Formula & Space group & Case & Method & Result \\
\hline
ScAg3As2O8 & C2/m & at 8 GPa & hybrid DFT (HSE06) & first-shell Sc bond distance (max.) 2.081 Å; change in cell volume -7.136 % \\
ScSbTi4O11 & Cm, #8 & - & DFT (r2SCAN) & first-shell Sc bond distance (max.) 2.472 Å \\
Y2ZrScP2 & Immm & +1.6% biaxial strain in the (001) plane & DFT (r2SCAN) & first-shell Sc bond distance (max.) 2.896 Å; out-of-plane strain normal to (001) -1.025 % \\
ScGe2 & Cmcm & +2% biaxial strain in the (001) plane & DFT (r2SCAN) & first-shell Sc bond distance (max.) 3.133 Å; out-of-plane strain normal to (001) -1.168 % \\
ordered Sc0.5In0.25Al0.25N & C2/m, #12 & -1.6% strain applied along the [100] axis & DFT (r2SCAN) & first-shell Sc bond distance (max.) 2.331 Å; average lateral strain 0.312 % \\
yttrium scandate & Imma, #74 & under 5 GPa pressure & DFT (r2SCAN) & first-shell Sc bond distance (max.) 2.129 Å; change in cell volume -2.847 % \\